Computed values

According to HSE06-D3(BJ)//r2SCAN+rVV10, the reaction O-H* + Hf(NMe2)4 → O-Hf(NMe2)3* + HNMe2 (Hf(NMe2)4 = tetrakis(dimethylamido)hafnium) at a full inhibitor layer of acetic acid (bound by AcOH + OH* → C2H3O2* + H2O; 5.4 per nm²), less one molecule per cell, on amorphous Al2O3 with 7.2 OH per nm² (1.11 nm² cell) (remark: not checked against measurements; from a constrained structure, not a true saddle; one patch of a glass that a learned potential made; the reference layer relaxed to a lower form; the slab has a lower form) has a transition-state energy referenced to the reactants at infinite separation of 1.30 eV and an activation barrier from the adsorbed state of 2.31 eV.
According to ωB97M-V//r2SCAN+rVV10, the reaction O-H* + Hf(OiPr)4 → O-Hf(OiPr)3* + iPrOH (Hf(OiPr)4 = tetraisopropoxohafnium) at a full inhibitor layer of bis(dimethylamino)dimethylsilane (bound by SiMe2(NMe2)2 + H* → SiC4H12N* + C2H7N; 2.1 per nm²), less one molecule per cell, on amorphous SiO2 with 4.1 OH per 100 Å² of surface (1.45 nm² cell) (remark: not checked against measurements; one patch of a glass that a learned potential made; the reference layer relaxed to a lower form; the separated products may be too high; the slab has a lower form) has an E(separated products) − E(separated reactants) of -1.03 eV.
At the harmonic transition-state theory on RPBE//rev-vdW-DF2 level, dissociation of adsorbed CHOH into adsorbed HCO and an adsorbed H atom on Si-terminated MnP-type RhSi(011) (axes b < a < c) shows a log10 kf(200 °C) in s⁻¹ of 10.2, a log10 kf(300 °C) in s⁻¹ of 10.8, a log10 kf(400 °C) in s⁻¹ of 11.1 and a base-10 logarithm of the per-site reverse rate constant in s⁻¹ at 300 °C and unit coverages of 7.2.
At the rev-vdW-DF2 level, an ordered monolayer of the phosphonic acid C4H11O3P (R-PO(OH)2 → RPO3* + H2, R = butyl) on pristine Cu(111) (5.21 molecules per nm², 2 per cell) (remark: not checked against measurements; includes a rearrangement of the surface; without spin, though the layer may be magnetic) shows a SAM formation energy per molecule vs the unfunctionalized surface and gas-phase precursor (negative if exothermic) of -0.49 eV and a monolayer formation energy per unit area from the uncoated surface and the gas (negative if favourable) of -2.6 eV/nm².
According to HISS, the Ga-vacancy pair (GaSi–VSi) in zinc-blende SiGe (F-43m) (an ordered alloy, net spin 0 μB at charge +1 and 1 μB at charge 0) (remark: the same atoms are lower as another defect; such values missed their lab check) has a FWHM at 0 K of the luminescence from electron capture by a centre of charge +1 of 0.10 eV and a FWHM at 0 K of the luminescence from hole capture by a centre of charge 0 of 0.08 eV.
At the r2SCAN+rVV10 on rescaled PBEsol geometries level, the (332) facet of Al3Sc (scandium trialuminide) (L12 structure, unreconstructed, vicinal to (111), lowest-energy edge termination in PBEsol at midway chemical potentials, whose least coordinated atom is Al with 7 neighbours, with 0.33 fewer Sc atoms per period than the crystal and its terraces would have) (remark: not checked against measurements) shows a surface formation energy (chemical potentials midway between the pure elements' limits) of 1.64 J/m².
At the ωB97X-D3(BJ) level, the gas-phase reaction Ru(cyclo[CHCHCHCHN])(EtCp) + SiH(NH2)3 → RuH(EtCp) + Si(NH2)3(cyclo[NCHCHCHCH]) (second reactant: a molecular model of a hydride on nitride; surface modeled: silicon nitride) shows a r_Ru–H (new bond in product 1) of 1.66 Å, a Mayer bond index for the Ru-H bond formed in the first product of 0.91, a Hirshfeld atomic charge of ruthenium in product 1 of 0.29 e, a r(Si–N) for the bond formed in the second product of 1.76 Å, a second-product Mayer bond order for the newly created Si–N bond of 0.95 and a Hirshfeld charge of the silicon atom in the second product of 0.50 e.
At the r2SCAN ΔSCF on r2SCAN+rVV10 geometries level, a Si atom (bonded to 2 N and 2 C) of intact adsorbed SiMe2(NMe2)2 on bare Co(0001) (coverage 1.19 per nm²) (remark: not checked against measurements; the hole is probably overscreened in this small cell) shows a core-level Si 2p3/2 binding-energy shift (relative to Si bonded to 2 N and 2 C in gaseous SiMe2(NMe2)2, after adding the adsorbate-free surface's work function) of 0.90 eV and a final-state (screening) part of the Si 2p3/2 shift (relative to Si bonded to 2 N and 2 C in gaseous SiMe2(NMe2)2, after adding the adsorbate-free surface's work function) of -1.79 eV.